Calculated properties

## Al4GeO8 [C2/m], (001) surface, 22.7 Å film
GGA-PBEsol results
electron affinity: 4.5 eV

## Ga₂NAs [P3m1, no. 156], (112̄0) surface, 3.6 Å film
GGA-PBE results
electron affinity: 3.3 eV

## GaInTe₂ [R3̄m, no. 166], (112̄0) surface, 8.6 Å film
r²SCAN results
electron affinity: 4.9 eV

## Sb₂Te₃ [R3̄m, no. 166], 2D slab, 3 layers
HSE results
electron affinity: 4.2 eV

## AlBN2, (11-20) film, about 7 Å thick, with P for the outermost N
HSE06@PBE results
electron affinity: 3.3 eV

## 3R-CuLaO₂, (112̄0) surface, 9.6 Å film
GGA-PBEsol results
electron affinity: 1.5 eV

## In₄P₂AsSb [Cm, no. 8], (010) surface, 10.7 Å film
GGA-PBEsol results
electron affinity: 4.1 eV

## NbCoO₄ [C2/m, no. 12], (100) surface, 17.3 Å film
BLYP results
remark: doubtful: the cells may differ in a second way, such as a distortion that only some of them made, so their differences needn't come from the stated change
electron affinity: 7.5 eV

## NbYO₄ [P2/c, no. 13], (001) surface, 10.5 Å film
GGA-PBEsol results
electron affinity: 3.7 eV

## Hg₂SSe [P6₃mc, no. 186], (101̄0) surface, 3.8 Å film
LDA results
electron affinity: 4.7 eV

## rhombohedral Al₄C₃, (101̄1) surface, 14.4 Å film
HSE results
electron affinity: 2.6 eV

## Ti₂N₂O [Cmc2₁, no. 36], (010) surface, 12.0 Å film
LDA results
electron affinity: 2.9 eV

## bridgmanite (MgSiO₃), (100) surface, 4.9 Å film
GGA-PBE results
electron affinity: 2.7 eV

## MnLi₂O₂F [Cc, no. 9], (010) surface, 4.4 Å film
GGA-PBEsol results
electron affinity: 3.7 eV

## SnGeTe2 [Cm], (010) surface, 6.5 Å film
GGA-PBEsol results
electron affinity: 4.3 eV

## BiSb3Se6, sheet
PBEsol+D3(BJ) results
electron affinity: 5.1 eV